Calculated properties

formula & symmetry & case & functional & result \\
\hline
NbMoCo8Al2 intermetallic & P3m1 & neutral missing cobalt atom (V(Co)) (site 1 of 4), cell size N_atoms = 36 & v2-sregTM & D(E) averaged from about 0.4 eV below to about 0.4 eV above EF 1.128 states/eV per atom; spin polarization P close to the Fermi level -36.00 %; total spin moment per cell 33.39 Bohr magnetons; largest atomic spin magnetic moment 1.578 Bohr magnetons \\
chromium nickel gallium sulfide (Cr4NiGaS8) & I-4m2 & substitutional bismuth impurity at the sulfur site (Bi(S)) (next to 3 Cr and 1 Ni), 1 in every 16 substituted & PBEsol & D(E) averaged from about 0.4 eV below to about 0.4 eV above EF 0.435 states/eV per atom; spin polarization P close to the Fermi level 28.99 %; total spin moment per cell 20.87 Bohr magnetons; largest atomic spin magnetic moment 2.703 Bohr magnetons \\
V15Rh intermetallic & Pm-3m & - & r2SCAN+SOC & D(E) averaged from about 0.4 eV below to about 0.4 eV above EF 1.383 states/eV per atom \\
PtSe2Te2Zr & P-3m1 & neutral missing platinum atom (V(Pt)), cell size N_atoms = 24 & r2SCAN-L & D(E) averaged from about 0.4 eV below to about 0.4 eV above EF 0.377 states/eV per atom \\
Fe11Si5 & Pm-3m & In substituting for Fe (next to 3 Fe and 5 Si), 4.55% In & PBEsol & D(E) averaged from about 0.4 eV below to about 0.4 eV above EF 0.749 states/eV per atom; spin polarization P close to the Fermi level 23.94 %; total spin moment per cell 25.68 Bohr magnetons; largest atomic spin magnetic moment 2.626 Bohr magnetons \\
ScGeSe & P4/nmm & - & r2SCAN+SOC & D(E) averaged from about 0.4 eV below to about 0.4 eV above EF 0.352 states/eV per atom \\
cerium manganese silicide (CeMnSi) & P4/nmm & neutral missing manganese atom (V(Mn)), cell size N_atoms = 24 & HSE12s & D(E) averaged from about 0.4 eV below to about 0.4 eV above EF 0.753 states/eV per atom \\
tantalum tungsten molybdenum nitride (TaWMo2N4) & P-3m1 & substitutional bismuth impurity at the molybdenum site (Bi(Mo)), 1 in every 8 substituted & r2SCAN+rVV10 & D(E) averaged from about 0.4 eV below to about 0.4 eV above EF 0.375 states/eV per atom \\